Computed values

## BiDy2Rb3Te6 (C2/m, monoclinic)
r²SCAN+rVV10 results
remark: 4f levels left out
energy above hull: 3 meV/atom
density: 5.79 g/cm³

## SbO2F (Cc)
r²SCAN results
electrons per atom (filled shells, Sb 5s): 0.7
band centre from the valence band top (filled shells, Sb 5s): -8.20 eV
electrons per atom (filled shells, Sb 5p): 1.0
band centre from the valence band top (filled shells, Sb 5p): -4.75 eV
electrons per atom (filled shells, O 2p): 5.0
band centre from the valence band top (filled shells, O 2p): -1.79 eV

## Al4PtRhY2 (Amm2, orthorhombic)
r²SCAN results
nearest neighbours (Rh–Al): 2.53 Å
nearest neighbours (Pt–Al): 2.55 Å
nearest neighbours (Y–Rh): 2.85 Å
nearest neighbours (Y–Pt): 2.89 Å

## Sr2MgIn2 (C2/m)
r²SCAN results
permittivity at 633 nm (ε1): -6.0
permittivity at 633 nm (ε2): 15

## KMgCl3·6H2O (C2/c, monoclinic)
r²SCAN results
electron mass (along b): 0.48 m_e
electron mass (across that direction): 0.49 m_e

## Cu3La2PdSb4 (P-4m2, tetragonal)
r²SCAN results
field gradient Vzz (La): -1.92 ×10²¹ V/m²
field gradient's asymmetry (La): 0.90
quadrupole coupling size (La): 9.55 MHz
highest NQR line (La): 1.87 MHz
field gradient Vzz (Pd): -1.55 ×10²¹ V/m²
field gradient's asymmetry (Pd): 0.00

## PdPt4Ti (Cmmm, orthorhombic)
r²SCAN results
states at the Fermi level per eV per atom of its element (Ti 3d): 0.47
states at the Fermi level per eV per atom of its element (Pd 4d): 0.63
states at the Fermi level per eV per atom of its element (Pt 5d): 0.62

## IrNi2Zn8 (Cmmm, orthorhombic)
r²SCAN results
volume: 14 Å³/atom